NaSnF₂Cl (P2₁/m, no. 11), (1 1 0) surface plane, 10.0 Å slab | HISS | EA: 1.82 eV
TaSn₂S₄Se₂ (P1, no. 1) | TM | mean density of states in a window of roughly ±0.4 eV centred on EF: 0.243 states/eV per atom
Cu₃AgHg₂Sn₂Te₈ (C2, no. 5) | DFT (PBEsol) | mass density: 6.717 g cm⁻³ | average nearest-neighbour interatomic distance: 2.621 angstrom | a: 8.850 angstrom | b: 12.32 angstrom | c-axis length: 8.875 angstrom | lattice angle β of the conventional cell: 90.02 deg
Cu₄TiGeSe₆ (Cm, no. 8) | DFT (PBEsol) (remark: doubtful: it relaxed to a cell whose proportions differ from the given one's by over 8%) | V/N: 21.2 Å³ per atom